Boltzmann equation in r²SCAN+U, with K's mass set to 12 predicts that potassium cuprate(III) [Cmcm] (temperature: 300, mass of: K, mass: 12.0) has an interband tunnelling share of the lattice thermal conductivity at 300 K (Boltzmann equation, r²SCAN+U, modified mass for one element) of 3.47 %, a 4ph share of the total scattering rate of heat-carrying phonons at 300 K (r2SCAN+U phonon BTE, mass substitution on one element) of 16.3 %, a mean free path above which phonons carry half of the heat at 300 K (Boltzmann transport equation, r²SCAN+U, altered mass for one element) of 15.2 nm, a lattice thermal conductivity along the a axis at 300 K from the Boltzmann transport equation using r²SCAN+U, with the mass of one element altered of 2.47 W m-1 K-1, a r2SCAN+U phonon thermal conductivity in the b direction at 300 K from the Boltzmann transport equation with one element's atomic mass changed of 3.97 W m-1 K-1 and a phonon thermal conductivity in the c direction at 300 K from the BTE with r2SCAN+U force constants and an artificial mass for one element of 17.28 W m-1 K-1.

Boltzmann equation in r²SCAN+U, with Pb's mass set to 137.3 gives Cu2PbO2 [C2/c] (temperature: 300, mass of: Pb, mass: 137.3) an interband tunnelling share of the lattice thermal conductivity at 300 K (Boltzmann equation, r²SCAN+U, modified mass for one element) of 6.09 %, a 4ph share of the total scattering rate of heat-carrying phonons at 300 K (r2SCAN+U phonon BTE, mass substitution on one element) of 22.5 %, a mean free path above which phonons carry half of the heat at 300 K (Boltzmann transport equation, r²SCAN+U, altered mass for one element) of 14.1 nm, a lattice thermal conductivity along the a axis at 300 K from the Boltzmann transport equation using r²SCAN+U, with the mass of one element altered of 3.59 W m-1 K-1, a r2SCAN+U phonon thermal conductivity in the b direction at 300 K from the Boltzmann transport equation with one element's atomic mass changed of 2.61 W m-1 K-1 and a phonon thermal conductivity in the c direction at 300 K from the BTE with r2SCAN+U force constants and an artificial mass for one element of 2.77 W m-1 K-1.